DFT results

| crystal | system | theory | remark | ¹⁷O quadrupolar coupling constant C_Q [MHz] |
|---|---|---|---|---|
| low-density a-InGaZnO4 model with ρ = 5.53 g·cm⁻³ | O atom (bonded to 3 In and 1 Zn; 3.87 Å from the defect) at an O vacancy holding one H (charge +1; as H on metal; the missing O was bonded to 2 In and 1 Ga; nearest metals Ga at 2.0 Å, In at 2.1 Å, In at 2.7 Å, Ga at 3.0 Å and Zn at 3.3 Å) | LAK on r2SCAN geometries | such values missed their lab check; a learned potential made the glass | 2.02 |